According to r2SCAN, C on O's site with added H near the interface of amorphous HfO2 on amorphous InGa3Zn2O8 (6.8 Å into the amorphous InGa3Zn2O8 from interface 2) (remark: one site in one model; the defect moves or rebonds away from this site; an unsure charge correction; the passivant doesn't stay bonded at the defect; includes a wider rearrangement of the stack; not checked against measurements) has a binding energy of H relative to a free H atom (positive if bound), Fermi level at the VBM of amorphous InGa3Zn2O8 of 4.42 eV, a detachment energy of hydrogen as a free atom when the Fermi level lies at midgap of amorphous InGa3Zn2O8 of 3.57 eV and a binding energy of H relative to a free H atom (positive if bound), Fermi level at the CBM of amorphous InGa3Zn2O8 of 2.71 eV.
According to r2SCAN, carbon on the oxygen site with added hydrogen near the interface of a-SiO2 on a-InGaZnO4 (a-InGaZnO4 side of interface 1, d = 4.0 Å) (remark: one site in one model; includes a wider rearrangement of the stack; an unsure charge correction; its depth differs with its charge; not checked against measurements) has an energy released on binding a free H atom, with the defect in charge state +4 both before and after of 0.52 eV.
At the HISS level, H-decorated O vacancy near the interface of amorphous ZrO2 on amorphous Al2O3 (a-ZrO2 side of interface 1, d = 0.6 Å) (remark: one site in one model; not checked against measurements) shows an energy released on binding a free H atom, with the defect in charge state 0 both before and after of 2.78 eV and a binding energy of H relative to a free H atom (positive if bound), Fermi level at the CBM of amorphous ZrO2 of 3.21 eV.
According to r2SCAN, a Si vacancy with added H near the interface of pseudomorphic Si0.75Ge0.25 on Si(001) (3.4 Å into the Si from interface 1) (remark: one site in one model; not checked against measurements) has an energy released on binding a free H atom, with the defect in charge state +1 both before and after of 3.09 eV, an energy released on binding a free H atom, with the defect in charge state -1 both before and after of 3.05 eV, an energy released on binding a free H atom, with the defect in charge state -2 both before and after of 2.73 eV, a binding energy with respect to free atomic hydrogen for a mid-gap Fermi level in Si0.75Ge0.25 (positive means favourable) of 3.08 eV and a hydrogen binding energy referenced to the isolated atom in the n-type limit (Fermi energy at the CBM of Si0.75Ge0.25, positive if favorable) of 2.88 eV.
At the r2SCAN level, Cu on In's site with added H near the interface of amorphous HfO2 on amorphous In2O3 (3.2 Å into the amorphous In2O3 from interface 1) (remark: one site in one model; includes a wider rearrangement of the stack; its depth differs with its charge; not checked against measurements) shows an energy released on binding a free H atom, with the defect in charge state +3 both before and after of 5.34 eV, an energy released on binding a free H atom, with the defect in charge state +2 both before and after of 3.75 eV, an energy released on binding a free H atom, with the defect in charge state +1 both before and after of 5.21 eV, an energy released on binding a free H atom, with the defect in charge state 0 both before and after of 4.12 eV, a detachment energy of hydrogen as a free atom when the Fermi level lies at midgap of amorphous In2O3 of 4.53 eV and a binding energy of H relative to a free H atom (positive if bound), Fermi level at the CBM of amorphous In2O3 of 4.12 eV.
At the HSE06 level, tungsten on the gallium site with added hydrogen near the interface of a-HfO2 on a-InGaZnO4 (a-InGaZnO4 side of interface 1, d = 2.8 Å) (remark: one site in one model; includes a wider rearrangement of the stack; an unsure charge correction; its depth differs with its charge; not checked against measurements) shows a binding energy of H relative to a free H atom (positive if bound), Fermi level at the VBM of amorphous InGaZnO4 of 5.41 eV, a detachment energy of hydrogen as a free atom when the Fermi level lies at midgap of amorphous InGaZnO4 of 4.10 eV and a binding energy of H relative to a free H atom (positive if bound), Fermi level at the CBM of amorphous InGaZnO4 of 2.79 eV.
According to HISS, an As vacancy with added H near the interface of Al2O3 on cation-terminated In0.5Ga0.5As(001) (2.0 Å into the In0.5Ga0.5As from interface 1, the upper cation-terminated (001) face of In0.5Ga0.5As against Al2O3) (remark: one site in one model; includes a wider rearrangement of the stack; the passivant doesn't stay bonded at the defect; not checked against measurements) has an energy released on binding a free H atom, with the defect in charge state -1 both before and after of 1.25 eV and an energy released on binding a free H atom, with the defect in charge state -2 both before and after of 2.76 eV.
At the r2SCAN level, an O vacancy with added H near the interface of monoclinic HfO2(001) on amorphous SiO2 (5.9 Å into the monoclinic HfO2 from interface 1) (remark: one site in one model; includes a wider rearrangement of the stack; its depth differs with its charge; not checked against measurements) shows an energy released on binding a free H atom, with the defect in charge state -1 both before and after of 2.98 eV and a binding energy (positive if bound) relative to a free H atom (Fermi level at the CBM of monoclinic HfO2) of 2.98 eV.
According to r2SCAN, a V_O–H pair near the amorphous Al2O3/β-Ga2O3(-201) heterointerface (a-Al2O3 side of interface 1, d = 3.1 Å) (remark: one site in one model; not checked against measurements) has an energy released on binding a free H atom, with the defect in charge state +1 both before and after of 3.98 eV.
According to HSE06, O on N's site with added H near the interface of Al2O3 on GaN(0001) (4.1 Å into the GaN from interface 1, the Ga face, (0001), of GaN against Al2O3) (remark: one site in one model; the passivant doesn't stay bonded at the defect; its depth differs with its charge; not checked against measurements) has a binding energy relative to an isolated H atom (positive if bound) with the Fermi level at the valence band maximum of GaN of 3.47 eV and a binding energy with respect to free atomic hydrogen for a mid-gap Fermi level in GaN (positive means favourable) of 1.86 eV.
According to HSE06, Mg on Ga's site with added H near the interface of pseudomorphic Al0.25Ga0.75N on GaN(0001) (in the GaN, 3.7 Å away from interface 1 with Al0.25Ga0.75N, gallium face (0001)) (remark: one site in one model; not checked against measurements) has an energy released on binding a free H atom, with the defect in charge state 0 both before and after of 3.85 eV, a binding energy relative to an isolated H atom (positive if bound) with the Fermi level at the valence band maximum of GaN of 3.85 eV, a binding energy with respect to free atomic hydrogen for a mid-gap Fermi level in GaN (positive means favourable) of 2.32 eV and a hydrogen binding energy referenced to the isolated atom in the n-type limit (Fermi energy at the CBM of GaN, positive if favorable) of 0.72 eV.
According to HSE06, a Si vacancy with added H near the interface of Si3N4 on Si(001) (Si side of interface 1, d = 3.8 Å) (remark: one site in one model; the passivant doesn't stay bonded at the defect; includes a wider rearrangement of the stack; not checked against measurements) has an energy released on binding a free H atom, with the defect in charge state +1 both before and after of 3.09 eV.
According to r2SCAN, C on Si's site with added H near the interface of SiO2 on Si0.75Ge0.25(001) strained to Si (3.5 Å into the Si0.75Ge0.25 from interface 1) (remark: one site in one model; not checked against measurements) has an energy released on binding a free H atom, with the defect in charge state 0 both before and after of 2.19 eV, a binding energy relative to an isolated H atom (positive if bound) with the Fermi level at the valence band maximum of Si0.75Ge0.25 of 2.19 eV, a binding energy with respect to free atomic hydrogen for a mid-gap Fermi level in Si0.75Ge0.25 (positive means favourable) of 2.19 eV and a hydrogen binding energy referenced to the isolated atom in the n-type limit (Fermi energy at the CBM of Si0.75Ge0.25, positive if favorable) of 2.38 eV.
At the HISS level, carbon on the oxygen site with added hydrogen near the interface of a-HfO2 on a-In3GaZn2O8 (a-In3GaZn2O8 side of interface 1, d = 2.5 Å) (remark: one site in one model; includes a wider rearrangement of the stack; not checked against measurements) shows an energy released on binding a free H atom, with the defect in charge state +1 both before and after of 3.12 eV and an energy released on binding a free H atom, with the defect in charge state 0 both before and after of 3.30 eV.
According to HISS, the hydrogen-decorated oxygen vacancy close to the a-Al2O3/bixbyite-In2O3(001) interface (a-Al2O3 side of interface 1, d = 5.2 Å) (remark: one site in one model; the defect moves or rebonds away from this site; a lower structure may be missing; the passivant doesn't stay bonded at the defect; includes a wider rearrangement of the stack; its depth differs with its charge; not checked against measurements) has an energy released on binding a free H atom, with the defect in charge state +2 both before and after of -0.40 eV.
According to HISS, Ti on Si's site with added H near the interface of nitrided SiO2 on the polar faces of 4H-SiC (3.1 Å inside 4H-SiC at interface 1 with nitrided SiO2 (Si face, (0001))) (remark: one site in one model; its depth differs with its charge; not checked against measurements) has an energy released on binding a free H atom, with the defect in charge state 0 both before and after of 1.89 eV, an energy released on binding a free H atom, with the defect in charge state -1 both before and after of 2.85 eV, a H binding energy Eb (vs. free atom, positive = bound, EF at the 4H-SiC VBM) of 3.80 eV, a H binding energy Eb (free-atom reference, positive if bound, EF at 4H-SiC midgap) of 1.96 eV and a binding energy with respect to free atomic hydrogen for a Fermi level at the 4H-SiC conduction-band edge (positive means favourable) of 3.39 eV.
At the r2SCAN level, H-decorated O vacancy near the interface of amorphous La2O3 on amorphous SiO2 (a-La2O3 side of interface 1, d = 3.1 Å) (remark: one site in one model; a lower structure may be missing; the passivant doesn't stay bonded at the defect; includes a wider rearrangement of the stack; not checked against measurements) shows a binding energy of H relative to a free H atom (positive if bound), Fermi level at the VBM of amorphous La2O3 of 5.01 eV and a detachment energy of hydrogen as a free atom when the Fermi level lies at midgap of amorphous La2O3 of 3.15 eV.
According to r2SCAN, an O dangling bond (backed by one Si) with added H near the interface of SiO2 on Si(111) (model 2) (0.7 Å into the amorphous SiO2 from interface 2) (remark: one site in one model; a lower structure may be missing; the same calculation in HSE06 missed its lab check) has an energy released on binding a free H atom, with the defect in charge state 0 both before and after of 4.34 eV, a binding energy relative to an isolated H atom with the Fermi level at the Si valence band maximum (positive = bound) of 4.34 eV, a dissociation energy to release a free H atom with the Fermi level at midgap of Si (positive if bound) of 4.13 eV and a dissociation energy to release a free H atom with the Fermi level at the CBM of Si (positive if bound) of 3.75 eV.
According to r2SCAN, an O vacancy with added H near the interface of Al2O3 on As-terminated GaAs(001) (1.8 Å into the amorphous Al2O3 from interface 1, the upper As-terminated (001) face of GaAs against Al2O3) (remark: one site in one model; not checked against measurements) has an energy released on binding a free H atom, with the defect in charge state -1 both before and after of 3.46 eV, a binding energy relative to an isolated H atom (positive if bound) with the Fermi level at the valence band maximum of GaAs of 2.40 eV, a binding energy with respect to free atomic hydrogen for a mid-gap Fermi level in GaAs (positive means favourable) of 2.65 eV and a hydrogen binding energy referenced to the isolated atom in the n-type limit (Fermi energy at the CBM of GaAs, positive if favorable) of 3.08 eV.
At the HSE06 level, the H-decorated V_N near the interface between SiO2 and GaN(1-100) (at a depth of 0.5 Å in the GaN from interface 1) (remark: one site in one model; the defect moves or rebonds away from this site; includes a wider rearrangement of the stack; its depth differs with its charge; not checked against measurements) shows a binding energy with respect to free atomic hydrogen for a mid-gap Fermi level in GaN (positive means favourable) of 2.64 eV.
According to r2SCAN, carbon on the oxygen site with added hydrogen near the interface of a-Al2O3 on a-InGaZn4O7 (a-Al2O3 side of interface 1, d = 0.3 Å) (remark: one site in one model; not checked against measurements) has an energy released on binding a free H atom, with the defect in charge state +1 both before and after of 3.40 eV, an energy released on binding a free H atom, with the defect in charge state 0 both before and after of 2.78 eV and an energy released on binding a free H atom, with the defect in charge state -1 both before and after of 3.66 eV.
According to HISS, an O dangling bond (back-bonded to two Al atoms) with added H near the amorphous Al2O3/monolayer WSe2 interface (a-Al2O3 side of interface 1, d = 1.3 Å) (remark: one site in one model; a lower structure may be missing; not checked against measurements) has a ΔEb (positive if bound) vs. a free H atom, EF = Ev of monolayer WSe2 of 4.21 eV, a binding energy (positive if bound) relative to a free H atom, Fermi level at mid-gap of monolayer WSe2 of 3.30 eV and an energy to remove the bound H as a free atom, with EF at the CBM of monolayer WSe2 of 2.39 eV.
According to HISS, an O vacancy with added H near the interface of Hf0.5Zr0.5O2/SiO2 on Si(001) (0.1 Å into the amorphous Hf0.5Zr0.5O2 from interface 2, the first interface of SiO2 with Hf0.5Zr0.5O2) (remark: one site in one model; the defect moves or rebonds away from this site; includes a wider rearrangement of the stack; a lower structure may be missing; the passivant doesn't stay bonded at the defect; its depth differs with its charge; not checked against measurements) has a binding energy relative to an isolated H atom with the Fermi level at the Si valence band maximum (positive = bound) of 2.64 eV and a dissociation energy to release a free H atom with the Fermi level at midgap of Si (positive if bound) of 1.94 eV.
According to r2SCAN, a regular Si-Si bond with added H near the interface of SiO2 on relaxed Si0.25Ge0.75(001) (at a depth of 0.7 Å in the Si0.25Ge0.75 from interface 2) (remark: one site in one model; the passivant doesn't stay bonded at the defect; the defect moves or rebonds away from this site; its rebonding leaves an atom further out short of a bond; not checked against measurements) has a binding energy with respect to free atomic hydrogen for a mid-gap Fermi level in Si0.25Ge0.75 (positive means favourable) of 1.41 eV and a hydrogen binding energy referenced to the isolated atom in the n-type limit (Fermi energy at the CBM of Si0.25Ge0.75, positive if favorable) of 1.65 eV.
According to HISS, a Ga vacancy with added H near the interface of Si3N4 on the polar faces of Al0.25Ga0.75N (3.2 Å into the Al0.25Ga0.75N from interface 1, the metal face, (0001), of Al0.25Ga0.75N against Si3N4) (remark: one site in one model; the defect moves or rebonds away from this site; includes a wider rearrangement of the stack; not checked against measurements) has an energy released on binding a free H atom, with the defect in charge state +4 both before and after of 4.70 eV, an energy released on binding a free H atom, with the defect in charge state +3 both before and after of 4.07 eV, an energy released on binding a free H atom, with the defect in charge state +2 both before and after of 4.65 eV and a binding energy relative to an isolated H atom (positive if bound) with the Fermi level at the valence band maximum of Al0.25Ga0.75N of 4.70 eV.
According to HSE06, an O vacancy with added H near the interface of Al2SiO5 on GaN(0001) (1.1 Å into the amorphous Al2SiO5 from interface 2, the N face, (000-1), of GaN against Al2SiO5) (remark: one site in one model; a lower structure may be missing; the passivant doesn't stay bonded at the defect; includes a wider rearrangement of the stack; its depth differs with its charge; not checked against measurements) has a binding energy relative to an isolated H atom (positive if bound) with the Fermi level at the valence band maximum of GaN of 5.39 eV and a binding energy with respect to free atomic hydrogen for a mid-gap Fermi level in GaN (positive means favourable) of 3.79 eV.
According to HISS, an As vacancy with added H near the Al2O3/In-terminated InAs(001) interface (2.0 Å below interface 1 on the InAs side, top Al2O3/cation-terminated InAs(001) interface) (remark: one site in one model; a nearby site is lower; a lower state of another sort isn't counted; includes a wider rearrangement of the stack; the defect moves or rebonds away from this site; its depth differs with its charge; not checked against measurements) has an energy released on binding a free H atom, with the defect in charge state +1 both before and after of 0.94 eV and a hydrogen binding energy referenced to the isolated atom in the n-type limit (Fermi energy at the CBM of InAs, positive if favorable) of 1.30 eV.
At the HSE06 level, P_Si + H near the HfO2/Si(001) interface (8.5 Å into the silicon from its upper (001) interface with HfO2 (interface 1)) (remark: one site in one model; not checked against measurements) shows an energy released on binding a free H atom, with the defect in charge state +1 both before and after of 0.66 eV.
According to HSE06, a Si vacancy with added H near the interface of pseudomorphic Si0.5Ge0.5 on Si(001) (Si side of interface 1, d = 3.4 Å) (remark: one site in one model; not checked against measurements) has an energy released on binding a free H atom, with the defect in charge state +1 both before and after of 3.09 eV, an energy released on binding a free H atom, with the defect in charge state 0 both before and after of 3.04 eV, an energy released on binding a free H atom, with the defect in charge state -2 both before and after of 2.62 eV, a binding energy relative to an isolated H atom (positive if bound) with the Fermi level at the valence band maximum of Si0.5Ge0.5 of 3.04 eV, a binding energy with respect to free atomic hydrogen for a mid-gap Fermi level in Si0.5Ge0.5 (positive means favourable) of 2.99 eV and a hydrogen binding energy referenced to the isolated atom in the n-type limit (Fermi energy at the CBM of Si0.5Ge0.5, positive if favorable) of 2.62 eV.
According to HSE06, P on Si's site with added H near the interface of Si4O5N2 on Si(001) (7.7 Å into the Si from interface 1) (remark: one site in one model; its depth differs with its charge; not checked against measurements) has an energy released on binding a free H atom, with the defect in charge state +1 both before and after of 0.69 eV and a binding energy relative to an isolated H atom with the Fermi level at the Si valence band maximum (positive = bound) of 1.14 eV.
According to HSE06, an O vacancy with added H near the interface of Al-doped HfO2/SiO2 on Si(001) (0.5 Å into the amorphous SiO2 from interface 2, the first interface of SiO2 with HfO2) (remark: one site in one model; the passivant doesn't stay bonded at the defect; not checked against measurements) has a dissociation energy to release a free H atom with the Fermi level at the CBM of Si (positive if bound) of 2.52 eV.
According to HSE06, nitrogen on the oxygen site with added hydrogen near the interface of a-Al2O3 on a-In3GaZn2O8 (a-In3GaZn2O8 side of interface 1, d = 0.1 Å) (remark: one site in one model; not checked against measurements) has an energy released on binding a free H atom, with the defect in charge state +1 both before and after of 3.33 eV, an energy released on binding a free H atom, with the defect in charge state 0 both before and after of 4.49 eV and a binding energy of H relative to a free H atom (positive if bound), Fermi level at the CBM of amorphous In3GaZn2O8 of 3.85 eV.